{"formula": "alpha-gallium(III) nitride", "case": "F_N-V_Ga pair, charge +2, spin 3/2, about Cs symmetry, nucleus: Ga with 4 N at 1.93 to 1.94 Å, 1.94 Å from the atom with the most spin, mean of 2 alike", "xc": "DD-PBE0 on HSE06 geometries", "remark": "a state with opposed spins is lower; the ground state is unsure", "nuclear quadrupole coupling constant (NQCC) of gallium-69 [MHz]": 9.16, "Voronoi atomic spin population ρ [electrons]": -0.001}
{"formula": "beta-gallia", "case": "point defect P_O, charge 0, spin 1/2, on the O site with 3 Ga at a mean 1.91 Å, about Cs symmetry, nucleus: Ga with 5 O at 1.95 to 2.18 Å and 1 P at 2.27 Å, 2.27 Å from the atom with the most spin, mean of 2 alike", "xc": "PBEsol on HSE06 geometries", "remark": "this charge is never the stable one", "nuclear quadrupole coupling constant (NQCC) of gallium-69 [MHz]": -29.1, "Voronoi atomic spin population ρ [electrons]": 0.018}